Computed values

At the r2SCAN level, a neutral La monovacancy (next to 4 As and 2 Se) in monoclinic La₄As₃Se (space group P2/c) (simulation box of 32 atoms) shows a density of states within about 0.4 eV of the Fermi energy of 0.163 states/eV per atom.
According to SG4, a neutral Ta monovacancy (9-fold site) in tetragonal Ta₃Cu₂ (space group I4/mmm) (simulation box of 25 atoms) has a density of states within about 0.4 eV of the Fermi energy of 0.678 states/eV per atom.
At the rev-vdW-DF2 level, Nb substituting for Hf in Hf2Ge (space group I4/mcm) (1 in 16) shows a density of states within about 0.4 eV of the Fermi energy of 0.404 states/eV per atom.
According to SCAN, a neutral Nb monovacancy in rhombohedral TaNbC₂ (space group R3m) (simulation box of 28 atoms) has a density of states within about 0.4 eV of the Fermi energy of 0.241 states/eV per atom.
According to vdW-DF2, trigonal AgAl₅ (space group P3m1) has a density of states within about 0.4 eV of the Fermi energy of 0.367 states/eV per atom.
According to r2SCAN, MgRh4In3 (space group I4/mmm) has a density of states within about 0.4 eV of the Fermi energy of 0.239 states/eV per atom.
According to r²SCAN+SOC, a neutral Pt vacancy (site 1 of 4) in TaPt9Cu2 (space group P4/mmm) (24-atom cell) has a density of states within about 0.4 eV of the Fermi energy of 0.812 states/eV per atom.
At the r2SCAN level, Ti6AlCdP (space group P-62c) shows a density of states within about 0.4 eV of the Fermi energy of 1.014 states/eV per atom and an enthalpy of mixing ΔH_mix from the P6̄2m end members Ti₆Cd₂P and Ti₆Al₂P of 13.13 meV per atom.
At the rev-vdW-DF2 level, orthorhombic Hf₂Zr₄Si₃ (space group Amm2) shows a density of states within about 0.4 eV of the Fermi energy of 0.698 states/eV per atom.
At the HISS level, a substitutional Ba impurity at the La site in tetragonal MgLaRhGe₂ (space group I4̄m2) (1-in-5 replacement) shows a density of states within about 0.4 eV of the Fermi energy of 0.374 states/eV per atom.
At the TM level, a substitutional Sb impurity at the Te site (site 4 of 5) in monoclinic HfSeTe (space group Cm) (1-in-10 replacement) shows a density of states within about 0.4 eV of the Fermi energy of 0.219 states/eV per atom.
At the r2SCAN level, Ba substituting for Sr in Sr2ScPd7P3 (space group I-4m2) (1 in 4) shows a density of states within about 0.4 eV of the Fermi energy of 0.409 states/eV per atom.
At the HSE06 level, a neutral Hf vacancy in HfNbMn2 (space group Fm-3m) (32-atom cell) shows a density of states within about 0.4 eV of the Fermi energy of 0.438 states/eV per atom, a spin polarization near the Fermi level of -44.58 %, a net μ_spin per cell of 8.457 μB and a largest atomic spin magnetic moment of 1.506 μB.
At the LDA level, a neutral In monovacancy (next to 4 In and 8 Ti) in orthorhombic Ti₅In₃ (space group Cmmm) (simulation box of 32 atoms) shows a density of states within about 0.4 eV of the Fermi energy of 1.292 states/eV per atom.
At the PBEsol level, a neutral Pd monovacancy in rhombohedral Ca₄PdAu₂Ag (space group R3̄m) (simulation box of 32 atoms) shows a density of states within about 0.4 eV of the Fermi energy of 0.579 states/eV per atom.
At the PBEsol level, a substitutional Sb impurity at the As site in Th3P4-type Np₃As₄ (1-in-16 replacement) shows a density of states within about 0.4 eV of the Fermi energy of 2.489 states/eV per atom, a spin polarization near the Fermi level of 85.48 %, a net μ_spin per cell of 37.04 μB and a largest atomic spin magnetic moment of 3.005 μB.
According to PBEsol, a substitutional Ti impurity at the Zr site (site 1 of 2) in tetragonal HfZr₄N₅ (space group I4/mmm) (doped with 25% titanium) has a density of states within about 0.4 eV of the Fermi energy of 0.358 states/eV per atom.
According to HSE06, tetragonal FeIrO₄ (space group I4₁md) has a density of states within about 0.4 eV of the Fermi energy of 0.014 states/eV per atom and a largest atomic spin magnetic moment of 1.809 μB.
According to r2SCAN, a neutral Mo-on-Nb antisite in tetragonal Nb₂MoCu (space group P4/mmm) (simulation box of 32 atoms) has a density of states within about 0.4 eV of the Fermi energy of 0.726 states/eV per atom.
At the r2SCAN level, orthorhombic IrRh₃ (space group Pmmm) shows a density of states within about 0.4 eV of the Fermi energy of 1.190 states/eV per atom.
At the r2SCAN level, a neutral Si monovacancy (site 1 of 2) in trigonal W₃MoSi₂C₆ (space group P3m1) (simulation box of 48 atoms) shows a density of states within about 0.4 eV of the Fermi energy of 0.413 states/eV per atom.
According to HSE06, a substitutional Pd impurity at the Ru site (14-fold site) in tetragonal Ru₂PtNiAl₄ (space group P4mm) (1-in-8 replacement) (remark: doubtful) has a density of states within about 0.4 eV of the Fermi energy of 0.246 states/eV per atom.
According to HSE06, a neutral Ag monovacancy (5-fold site) in tetragonal Ba₂YAg₃Bi₄ (space group P4̄m2) (simulation box of 30 atoms) has a density of states within about 0.4 eV of the Fermi energy of 0.306 states/eV per atom.
According to optB88-vdW, a substitutional W impurity at the Nb site in orthorhombic NbPd₂ (space group Immm) (doped with 11.1% tungsten) has a density of states within about 0.4 eV of the Fermi energy of 0.625 states/eV per atom.